PBEsol on r2SCAN geometries predicts that Ru diffusion via vacancies in Ir (space group Fm-3m, no. 225) (substitutional on the Ir site, paired with V_Ir) (remark: not checked against measurements) has a migration barrier (in all three dimensions) of 2.92 eV, a top of the highest hop in which the guest moves (above the lowest guest-vacancy pair) of 2.92 eV and a solute-vacancy binding energy (positive if they attract) of -0.05 eV.
r2SCAN-D4//ωB97X-D3(BJ) gives gaseous Ru(Me-amd) (name: (N,N'-dimethylacetamidinato)ruthenium) (remark: not checked against measurements; a ground state's spin is unsure) an adiabatic ionization energy of 5.57 eV, a vertical electron affinity of 0.62 eV and an adiabatic electron affinity of 0.72 eV.
transition-state theory on r2SCAN+rVV10 gives the etch step *Zr + *OH + HF(g) → *Zr-F + H2O(g) (HF turning OH into H2O; once the site has reacted with 1 HF) on clean (001) facet of m-ZrO₂ (in-plane supercell area: 1.07 nm2) (remark: not checked against measurements; a barrierless path may exist; a lower path may exist; the products lie above the transition state; the surface is metastable, as it has a lower form) a log10 of the rate of crossing the barrier in s⁻¹ (from the gas at 1 Torr, per free site, 600 °C) of 4.4, a log10 of the rate constant of crossing the barrier in s⁻¹ (from the adsorbed state, 25 °C) of 3.5, a log10 of the rate constant of crossing the barrier in s⁻¹ (from the adsorbed state, 250 °C) of 7.5 and a log10 of the rate constant of crossing the barrier in s⁻¹ (from the adsorbed state, 600 °C) of 9.7.
HSE06 (partly with r2SCAN force constants) + T-matrix and Boltzmann transport gives As at the Ga position in GaN (gallium nitride) (defect charge q = 0, n_def = 1 × 10^20 cm^-3, orientation-averaged) (remark: the same calculation in r2SCAN missed its lab check) a lattice thermal conductivity at 300 K (free paths limited by boundaries to 20 nm) of 16.3 W/(m K), a lattice thermal conductivity at 300 K (free paths limited by boundaries to 100 nm) of 34.6 W/(m K) and a lattice thermal conductivity at 300 K (free paths limited by boundaries to 1000 nm) of 63.5 W/(m K).
ωB97M-V//ωB97X-D3(BJ) predicts that the gas-phase dissociative ionization e⁻ + Co(EtCp)H → Co(EtCp) + H⁺ + 2 e⁻ (remark: not checked against measurements) has a thermochemical threshold energy at 0 K of 16.47 eV.
RPBE predicts that Au on Pt's site in Pt (space group Fm-3m) (remark: the same calculation in PBEsol missed its lab check) has a relaxation volume of 2.2 Å³, a slope of the formation energy with tensile biaxial strain in the (111) plane of -24 meV/% and a slope of the formation energy with tensile strain under uniaxial stress along [100] of -5 meV/%.
RPBE + Boltzmann transport with electron-phonon scattering predicts that Heusler ScCu₂Ga (remark: the same calculation in r2SCAN missed its lab check on Hall coefficients for a constant mean free path) has an ordinary weak-field Hall coefficient at 295 K (negative if electron-like) of 0.313 ×10⁻¹⁰ m³/C and a phonon-limited Hall mobility at 295 K of 1.6 cm²/(V s).
DFT-r2SCAN gives the 12 non-hydroxyl O atoms (those within 4 Å of the defect) at interstitial H (charge -1; as a hydroxyl; nearest metals In at 2.6 Å, Zn at 2.7 Å, In at 2.8 Å, Zn at 2.8 Å and Zn at 2.9 Å) in amorphous indium-zinc oxide (1:2 In:Zn) (remark: not checked against measurements; a learned potential made the glass; metals trap two of the electrons, and in HSE06 such forms are almost never as stable as charge +1; includes a lasting rearrangement of the glass; without the cell's charged background, about 0.2 eV higher per unit of positive charge) a mean initial-state O 1s binding-energy shift (relative to the same atoms without the defect) of -0.03 eV.
r2SCAN+rVV10 gives the reaction Si2H6(g) → Si2H5* + H* (dissociative adsorption) at the two atoms of one dimer (bare Ge and bare Ge) on 2×1-reconstructed clean Ge(001) surface at −3.0% biaxial in-plane strain (2.41 nm² simulation cell) a zero-point correction to the activation barrier (from the adsorbed state) of -0.05 eV, a zero-point correction to the transition-state energy (relative to the separated reactants) of -0.03 eV, a zero-point correction to the adsorption energy before reaction of 0.03 eV and a zero-point correction to the reaction energy (from the separated reactants to the product) of 0.01 eV.
PBEsol + Boltzmann transport with a constant mean free path predicts that C15 TiCr₂ (r2SCAN-optimized geometry) (remark: the same calculation in r2SCAN missed its lab check; the mean Hall coefficient's sign depends on the scattering that is assumed) has an ordinary weak-field Hall coefficient at 295 K (negative if electron-like) of -0.899 ×10⁻¹⁰ m³/C.
r2SCAN ΔSCF on r2SCAN+rVV10 geometries predicts that a Cl atom (bonded to Si, and to Ru of the surface; one of 2 alike) of intact adsorbed SiMe2Cl2 on clean RuAl(110) slab (adsorbed at a surface density of 1.00 × 10¹⁴ per cm²) (remark: not checked against measurements; at best metastable, as a reacted form is lower) has a core-level Cl 2p3/2 binding-energy shift (relative to Cl bonded to Si in gaseous SiMe2Cl2, after adding the adsorbate-free surface's work function) of -0.62 eV, an initial-state part of the Cl 2p3/2 shift (relative to Cl bonded to Si in gaseous SiMe2Cl2, after adding the adsorbate-free surface's work function) of 1.76 eV and a final-state (screening) part of the Cl 2p3/2 shift (relative to Cl bonded to Si in gaseous SiMe2Cl2, after adding the adsorbate-free surface's work function) of -2.38 eV.
HSE06-D3(BJ)//r2SCAN+rVV10 gives the reaction [C6H4N3]* + HfCl4 → Cl* + [C6H4N3]HfCl3 at a full inhibitor layer of benzotriazole (bound by benzotriazole + NH2* → C6H4N3* + NH3; 3.4 per nm²) on non-crystalline Si₃N₄ with 4.3 surface NH₂ and 4.3 surface NH per square nanometer (1.16 nm² periodic slab model) (remark: not checked against measurements; its edge-sharing tetrahedra may be unusually reactive; one patch of a glass that a learned potential made; the slab has a lower form) a transition-state energy (relative to the separated reactants) of 1.09 eV, an activation barrier (from the adsorbed state) of 1.86 eV, a reaction energy (from the separated reactants to the adsorbed products) of -0.42 eV and a reaction energy (from the separated reactants to the separated products) of 0.27 eV.
r2SCAN on r2SCAN+rVV10 geometries gives a surface O atom (bonded to 2 Hf, and to Hf of the adsorbate; 0.6 Å below the adsorbate-free surface's top heavy atom; one of 2 alike) beside the adsorbed product of the step O-H* + Hf(NEtMe)4 → O-Hf(NEtMe)3* + HNEtMe on hydroxylated (001) surface of monoclinic HfO₂ with 7.6 bridging OH groups per nm² (adsorbed at a surface density of 0.95 × 10¹⁴ per cm²) (remark: the product may have lower forms) a Bader charge of O (ground state) of -1.32 e, a Bader charge of O (with the core hole, counting its charge) of -0.80 e and a range of the initial-state O 1s shifts over the like atoms (highest less lowest) of 0.27 eV.
a collision-limit estimate on ωB97M(2)//PBE0-D3(BJ) gives the gas-phase reaction SiF3(acac) → SiF3 + acac (acac: acetylacetonato) (remark: not checked against measurements) a log10 of an upper bound on the high-pressure rate constant in s⁻¹ (200 °C) of -30.2, a log10 of an upper bound on the high-pressure rate constant in s⁻¹ (300 °C) of -21.3 and a log10 of an upper bound on the high-pressure rate constant in s⁻¹ (400 °C) of -15.0.
ωB97M-V/SMD//B3LYP-D4 predicts that HF-induced splitting of Si(OSiH₃)₂(OH)-OH (SiO₂ model cluster) at its Si–O bond with H₃O⁺ as co-reactant under aqueous conditions (3 additional explicit water molecules, 1 M preassociated etchant, associative pathway) (remark: this method missed its lab check; in ωB97M-V/SMD it lies below a neighboring minimum, so is no barrier from that side) has a Gibbs energy of the second transition state relative to the separated reactants (H transfer, 25 °C) of 42.4 kJ/mol, a Gibbs energy of the third transition state relative to the separated reactants (H transfer, 25 °C) of 36.5 kJ/mol and a Gibbs energy of the fourth transition state relative to the separated reactants (H transfer, 25 °C) of 35.2 kJ/mol.
DFT-HSE06 predicts that hydrogen-occupied oxygen vacancy (one H) in a-In-Ga-Zn-O, metal atomic ratio In:Ga:Zn = 3:2:1 (mean over 3 sites with 2 In + 1 Ga + 1 Zn around the site) (remark: a learned potential made the glass; not checked against measurements; in r2SCAN it would probably ionise first at some sites) has a lowest single-hop barrier (charge +1, H moves among the metals) of 1.15 eV.